r2SCAN on r2SCAN+rVV10 geometries run on clean (001) face of HfO2 in the monoclinic phase, C atom (bonded to H, 2 C and Ru, and to Hf of the surface; one of 2 alike) of intact adsorbed RuCp2, surface coverage 0.95 nm⁻² (remark: the surface is metastable, as it has a lower form; a bond of the surface opens) finished: Bader charge of C (ground state) = -0.29 e, Bader charge of C (with the core hole, counting its charge) = -1.28 e, adsorbate's gain of Bader electrons with the core hole (which overstates the charge transfer) = 0.11, range of the initial-state C 1s shifts over the like atoms (highest less lowest) = 0.07 eV
LAK on r2SCAN geometries run on amorphous InGaZnO4 generated with a cooling rate of 3 K/ps, Ga atom (bonded to 4 O; 3.60 Å from the defect) at an O vacancy with one H 2.9 Å away (charge -1; as H on metal; the missing O was bonded to 3 In; the metals nearest to the vacant site are In at 1.9 Å, In at 1.9 Å, In at 2.0 Å, Zn at 2.9 Å and Ga at 3.5 Å) (remark: such values missed their lab check; a learned potential made the glass; metals trap two of the electrons, and in HSE06 such forms are almost never as stable as charge +1; includes a lasting rearrangement of the glass) finished: quadrupole coupling C_Q of ⁷¹Ga = 15.8 MHz
rev-vdW-DF2 run on N adsorbed on Cu(110), 1.8 N/nm², most stable site (remark: this method missed its lab check on pure metals) finished: adsorption energy (N taken from gaseous NH3 minus 3/2 H2, negative if exothermic) = 1.78 eV
DFT-r2SCAN run on Ru (Fm-3m), under a constant hydrostatic pressure of 4 GPa, in tension along [111], other stresses relaxed, stress and strain counted from the hydrostatic state finished: distance between the Ru-Ru neighbours that the load stretches most (at 0% tensile strain) = 2.666 Å, distance between the Ru-Ru neighbours that the load stretches most (at 1% tensile strain) = 2.682 Å, distance between the Ru-Ru neighbours that the load stretches most (at 2.5% tensile strain) = 2.706 Å
RPBE//r2SCAN+rVV10 run on β-Si3N4(0001) slab capped with 6.0 NH2/nm² and 6.0 NH/nm², etch step (*N)2(*NH)Si(OCH3) + HF(g) + H2O(g) → (*N)2SiF(OCH3)···*NH2 + H2O(g) (HF adding across the Si-N back bond (to *NH), with H2O as the proton's relay), lateral cell size: 1.50 nm² (remark: not checked against measurements) finished: co-adsorption energy of both molecules before reaction (negative if bound) = -0.65 eV
r2SCAN ΔSCF on r2SCAN+rVV10 geometries run on pristine Rh(111), surface Rh atom (bonded to 9 Rh, and to C of the adsorbate; 0.1 Å above the adsorbate-free surface's top heavy atom; one of 2 alike) beside intact adsorbed HfCp(NMe2)3, surface coverage 1.01 nm⁻² (remark: its lab check passed, but had no case like this; partly dissociated, with a bond stretched by over 18%) finished: core-level Rh 3d5/2 binding energy (from the Fermi level, calibrated to one measured line) = 306.81 eV, core-level Rh 3d5/2 binding-energy shift (relative to the substrate's own line) = -0.41 eV, initial-state part of the Rh 3d5/2 shift (relative to the substrate's own line) = -0.58 eV, final-state (screening) part of the Rh 3d5/2 shift (relative to the substrate's own line) = 0.17 eV
LDA on rescaled PBEsol geometries run on Pt (#225), [010] step on the (100) surface, obtained from the unreconstructed stepped (401) surface with single-layer steps and 7.8 Å terraces (remark: the same calculation in r2SCAN+rVV10 missed its lab check) finished: step formation energy per period = 284 meV, step formation energy per length = 72.8 meV/Å
PBEsol on HSE06 geometries run on AlN, Zr_Al-Mg_Al pair, charge -1, spin 1/2, about Cs symmetry, nucleus: Al with 4 N at 1.84 to 1.90 Å, 3.25 Å from the atom with the most spin, mean of 2 alike finished: quadrupole coupling eQVzz/h of ²⁷Al = 2.78 MHz, net spin on the atom (in its Voronoi cell) = 0.009 electrons
DFT-HSE06 run on alpha-Al2O3 (#167), Be_Al center, charge +2, spin 3/2, about C3 symmetry, nucleus: Al with 6 O at 1.83 to 2.00 Å, 2.0 Å from the atom with the most spin finished: quadrupole coupling eQVzz/h of ²⁷Al = 6.53 MHz, field-gradient asymmetry η = 0.00, net spin on the atom (in its Voronoi cell) = -0.016 electrons, net s spin on the atom (in its PAW sphere) = -0.004 electrons, net p spin on the atom (in its PAW sphere) = -0.009 electrons, net d spin on the atom (in its PAW sphere) = -0.004 electrons
rev-vdW-DF2 run on bare CoSi2(111), ending in a Si-Co-Si trilayer, ordered monolayer of the amine C12H27N (R-NH2 → RNH2*, R = dodecyl), grafting density 5.47 molecules/nm², 2 per simulation cell (remark: this kind of calculation missed its lab check; such changes were mostly too negative; not every molecule is bonded to the surface) finished: change in work function on coating = -2.67 eV
r2SCAN+rVV10 run on clean Si(001)-2×1, band of the Si-H stretch of SiH bonded to B, two Si and Sn (one mode per cell) at the reacting site after the step BH3(g) → BH2* + H* (at the two atoms of one dimer (bare Si and bare Sn)), 2.4 nm² cell (remark: not checked against measurements; the product may have lower forms) finished: infrared intensity (per cell, field normal to the surface) = 4.2 km/mol
r2SCAN on HSE06 geometries run on ordered Hf0.5Zr0.5O2 (#7), W_Hf-Mg_Hf pair, polar orthorhombic phase, Hf and Zr in alternate (001) planes, charge -2, spin 1, about C1 symmetry, nucleus: Zr with 7 O at 2.07 to 2.31 Å, 3.4 Å from the atom with the most spin finished: net spin on the atom (in its Voronoi cell) = 0.009 electrons
r2SCAN with half a core hole run on amorphous In-Ga oxide (In:Ga = 1:1), O atom (neighbours Ga at 1.89 Å (which has 4 O), Ga at 1.93 Å (4 O), Ga at 1.94 Å (4 O); 2.34 Å from the defect) at an O vacancy (charge 0; the missing O was bonded to 2 In and 2 Ga; nearest metals In at 2.0 Å, Ga at 2.0 Å, Ga at 2.4 Å, In at 2.9 Å and In at 3.4 Å) (remark: such values missed their lab check; a learned potential made the glass) finished: shift of the onset of the O K-edge absorption (relative to the same atom without the defect) = -0.66 eV, shift of the centroid of the O K-edge absorption (relative to the same atom without the defect) = -0.71 eV
ωB97X-D3(BJ) run on transition state of the gas-phase ligand metathesis of Ti(CH3)I3 with Al(CH3)3 yielding Ti(CH3)2I2 and Al(CH3)2I, along the singlet reaction coordinate finished: Ti-I distance (breaking bond) = 2.59 Å, Ti-I Mayer bond order (breaking bond) = 1.01, Al-C distance (breaking bond) = 1.98 Å, Al-C Mayer bond order (breaking bond) = 0.96, Ti-C distance (forming bond) = 3.16 Å, Ti-C Mayer bond order (forming bond) = 0.10
DFT-r2SCAN run on an O vacancy near the interface of nitrided SiO2 on Si(001), 5.4 Å into the amorphous SiO2 from interface 1, at a site bonded to 2 Si (remark: one site in one model; shallow levels aren't counted) finished: stable charge across the gap of Si = 0.00 e
DFT-r2SCAN run on ZrN (#225), under uniaxial strain perpendicular to (111), in-plane lattice parameters fixed (remark: past the first instability in r2SCAN) finished: distance between the Zr-N neighbours that the load stretches most (at 36% tensile strain) = 2.598 Å, distance between the Zr-N neighbours that the load stretches most (at 39% tensile strain) = 2.625 Å, distance between the Zr-N neighbours that the load stretches most (at 42% tensile strain) = 2.653 Å, distance between the Zr-N neighbours that the load stretches most (at 45% tensile strain) = 2.681 Å, distance between the Zr-N neighbours that the load stretches most (at 48% tensile strain) = 2.710 Å, distance between the Zr-N neighbours that the load stretches most (at 51% tensile strain) = 2.739 Å
LAK on r2SCAN geometries run on amorphous phase of In-Ga-Zn-O with 5:1:6 cation stoichiometry, Zn atom (bonded to 4 O at 1.90 to 2.07 Å) (the lower in coupling of 2 such), no defects, quench #5 (remark: such values missed their lab check; a learned potential made the glass) finished: quadrupole coupling C_Q of ⁶⁷Zn = -18.1 MHz
TASK run on near-interfacial O vacancy in the Al2O3/InP(001) heterostructure (In-terminated substrate), 3.5 Å into the amorphous Al2O3 from interface 1, the upper cation-terminated (001) face of InP against Al2O3, at a site bonded to 3 Al (remark: one site in one model; includes a wider rearrangement of the stack; a lower structure may be missing; the same calculation in HSE06 missed its lab check) finished: effective correlation energy U (charge +1) = -1.95 eV
r2SCAN+rVV10 run on bare Mo(110) surface, loss peak (mostly the Si-H stretch of SiH bonded to four Mo) in the infrared difference spectrum (after less before, reacting groups only, field normal to the surface, 20 cm-1 line width) of the step SiH2* → SiH* + H* (earlier: SiH4 dissociates at its bond to H, then the fragment gives H to the face), slab model with a cell area of 1.1 nm² (remark: such values missed their lab check in r2SCAN+rVV10; the product may have lower forms) finished: harmonic wavenumber = 2182 cm-1
DFT-HSE06 run on β-Ga2O3 (#12), O_i-In_Ga pair, lowest-energy structure taken separately for each charge (remark: the pair may not be bound; not checked against measurements) finished: relaxation volume (charge +1, Fermi level at the valence band top) = 16.6 Å³, relaxation volume (charge +1, Fermi level at the conduction band bottom) = 24.0 Å³
binary-encounter-Bethe (BEB) theory on G0W0 levels//ωB97X-D3(BJ) run on gaseous SnMe3(CF3), name: trimethyl(trifluoromethyl)tin (remark: not checked against measurements) finished: total electron-impact ionization cross section at 100 eV = 17.7 Å², total electron-impact ionization cross section at 200 eV = 14.6 Å², total electron-impact ionization cross section at 500 eV = 8.89 Å², total electron-impact ionization cross section at 1000 eV = 5.47 Å²
RPBE//rev-vdW-DF2 run on loss of one Cl atom from adsorbed RuCl(CO)3 to the Al/Ru-terminated RuAl(110) surface, leaving Ru(CO)3* and Cl* (remark: the top lies below the separated reactants or products) finished: activation barrier from the adsorbed reactant = 0.02 eV
DFT-HSE06 run on wurtzite GaN (P63mc), interstitial Fe, in the lowest form on its migration path (remark: a rival form or path lies close; the supercell may bias an open shell's anisotropy; not checked against measurements) finished: lowest principal value of the elastic dipole (positive if it expands the crystal) (charge +1, Fermi level at the valence band top) = 17.0 eV, middle principal value of the elastic dipole (positive if it expands the crystal) (charge +1, Fermi level at the valence band top) = 18.6 eV, highest principal value of the elastic dipole (positive if it expands the crystal) (charge +1, Fermi level at the valence band top) = 21.0 eV
rev-vdW-DF2 run on 4H-SiC(0001), with one OH on each top Si atom, ordered monolayer of the aminosilane C16H34F3NSi (O-H* + R-SiMe2(NMe2) → O-SiMe2R* + HNMe2, R = 12,12,12-trifluorododecyl), 2.04 molecules per nm², 1 per cell (remark: on the hexagonally stacked one of this polytype's two terraces; the reference surface relaxed to a lower form) finished: number of gauche bonds in the tails = 0 per cell, mean number of bonds to the surface = 1 per molecule, bond length from the molecule's Si to the surface's O = 1.69 Å
r2SCAN ΔSCF run on amorphous Ga-Zn oxide (Ga:Zn = 1:1), O atom (neighbours Ga at 1.82 Å (which has 4 O), Ga at 1.83 Å (4 O), Zn at 1.93 Å (4 O)), defect-free, quenched sample 5 (remark: not checked against measurements; a learned potential made the glass) finished: core-level O 1s binding-energy shift (relative to its element's mean in the defect-free film) = 0.26 eV
DFT-HSE06 run on silicon vacancy close to the Si(001)/HfO2 interface, 4.6 Å into the Si from interface 2, the lower (001) face of Si against HfO2, at a site bonded to 4 Si (remark: one site in one model; the defect moves or rebonds away from this site) finished: net spin moment (charge state -1) = 1 μB, shortest distance across the vacancy, Si-Si (charge state -1) = 2.39 Å, largest Hirshfeld spin of one atom, on Si (charge state -1) = 0.41 μB
RPBE-D3//r2SCAN+rVV10 run on BCl3* on rutile GeO2(110) fluorinated with 5.6 on-top and 5.6 bridging F per nm², coverage 0.93 per nm², reacted: split into BFCl2 (with F from the surface, unbound) and Cl (on Ge), 1 B-Cl bond opened (remark: not checked against measurements; depends on the slab's thickness; other products may be lower) finished: reactive adsorption energy from the gas (negative if exothermic) = -0.69 eV
HSEsol run on cubic Y2O3, V_O-Zr_Y pair, lowest-energy structure taken separately for each charge (remark: not checked against measurements) finished: relaxation volume (charge 0) = -3.0 Å³
DFT-r2SCAN run on amorphous indium-zinc oxide (1:2 In:Zn), In atom (bonded to 5 O; 3.36 Å from the defect) at an O vacancy (charge +2; the missing O was bonded to 2 In and 2 Zn; nearest metals Zn at 2.2 Å, In at 2.5 Å, In at 2.6 Å, Zn at 2.7 Å and Zn at 3.1 Å) (remark: not checked against measurements; a learned potential made the glass; without the cell's charged background, about 0.2 eV higher per unit of positive charge; with the core hole its sign may differ) finished: initial-state In 1s binding-energy shift (relative to its element's mean in the defect-free film) = 0.34 eV, initial-state In 1s binding-energy shift (relative to the same atom without the defect) = 0.08 eV
r2SCAN with half a core hole run on amorphous phase of In-Ga-Zn-O with 1:3:6 cation stoichiometry, O atom (of a hydroxyl; neighbours Zn at 2.02 Å (which has 4 O), Zn at 2.08 Å (4 O), In at 2.46 Å (5 O); H at 0.989 Å; 0.99 Å from the defect) at interstitial H (charge +1; as a hydroxyl; nearest metals Zn at 2.2 Å, Zn at 2.4 Å, Ga at 2.4 Å, In at 2.7 Å and Zn at 2.8 Å), spectral broadening 1 eV, measured ZnO peak used as the energy calibration standard (remark: not checked against measurements; a learned potential made the glass) finished: peak cross-section of the O K-edge absorption (1st of 2 peaks) = 1.34 Mb, peak cross-section of the O K-edge absorption (2nd of 2 peaks) = 0.47 Mb
LAK on r2SCAN geometries run on amorphous gallium-zinc oxide (5:1 Ga:Zn), O atom (bonded to 2 Ga and 1 Zn at 1.81 to 2.03 Å), no defects, quench #6 (remark: such values missed their lab check; a learned potential made the glass; the sign means little, as η is near 1) finished: quadrupole coupling C_Q of ¹⁷O = -4.70 MHz
DFT-r2SCAN run on diffusion of the pair of substitutional Cu and a vacancy on Ni sites along the (011) twin boundary in MnP-type NiSi (remark: not checked against measurements) finished: segregation energy from the same defect in bulk NiSi (negative if bound) = -0.50 eV